Calculated properties

Within r2SCAN meta-GGA, a Zn atom (neighbours O at 1.96, 1.97, 1.99 and 2.02 Å; nearest metal In at 2.96 Å; 2.57 Å from the defect) at interstitial H (charge +1; as a hydroxyl; nearest metals Zn at 2.6 Å, Zn at 2.6 Å and In at 3.1 Å) in underdense amorphous InGaZnO$_4$ of density 4.75 g/cm³ (remark: not checked against measurements; a learned potential made the glass; without the cell's charged background, about 0.2 eV higher per unit of positive charge; with the core hole its sign may differ) is found to have an initial-state ΔBE(Zn 1s) vs. the Zn mean in the defect-free film of -0.24 eV and a defect-induced initial-state shift in the Zn 1s binding energy of the same atom of 0.39 eV.